Simulation summary

the gas-phase reaction TaCl3(NH2)2 → TaCl3(NH2) + NH2 was studied in PBE0-D3(BJ), where its d_reactant(Ta-N), leaving ligand equals 1.961 Å, its overall Wiberg-Mayer bond order between the leaving ligand and the rest of the complex equals 1.06, its relaxed force constant of the bond that breaks equals 380 N/m, its net Bader charge on the leaving group in the reactant equals -0.48 e and its electronic dissociation energy to frozen fragments equals 442 kJ mol⁻¹.
Within PBE0-D3(BJ), the gas-phase reaction TaCl4(NMe2) → TaCl4 + NMe2 is found to have a d_reactant(Ta-N), leaving ligand of 1.899 Å, an overall Wiberg-Mayer bond order between the leaving ligand and the rest of the complex of 1.25, a relaxed force constant of the bond that breaks of 458 N/m, a net Bader charge on the leaving group in the reactant of -0.30 e and an electronic dissociation energy to frozen fragments of 428 kJ mol⁻¹.
the gas-phase reaction TaF4(NMe2) → TaF4 + NMe2 was studied in PBE0-D3(BJ), where its d_reactant(Ta-N), leaving ligand equals 1.937 Å, its overall Wiberg-Mayer bond order between the leaving ligand and the rest of the complex equals 1.12, its relaxed force constant of the bond that breaks equals 398 N/m, its net Bader charge on the leaving group in the reactant equals -0.39 e and its electronic dissociation energy to frozen fragments equals 415 kJ mol⁻¹.
the gas-phase reaction Ta(NMe2)3 → Ta(NMe2)2 + NMe2 was studied in PBE0-D3(BJ), where its d_reactant(Ta-N), leaving ligand equals 1.946 Å, its overall Wiberg-Mayer bond order between the leaving ligand and the rest of the complex equals 1.11, its relaxed force constant of the bond that breaks equals 381 N/m, its net Bader charge on the leaving group in the reactant equals -0.53 e and its electronic dissociation energy to frozen fragments equals 389 kJ mol⁻¹.
the gas-phase reaction Ta(NMe2)4 → Ta(NMe2)3 + NMe2 was studied in PBE0-D3(BJ), where its d_reactant(Ta-N), leaving ligand equals 1.990 Å, its overall Wiberg-Mayer bond order between the leaving ligand and the rest of the complex equals 0.96, its relaxed force constant of the bond that breaks equals 335 N/m, its net Bader charge on the leaving group in the reactant equals -0.57 e and its electronic dissociation energy to frozen fragments equals 415 kJ mol⁻¹.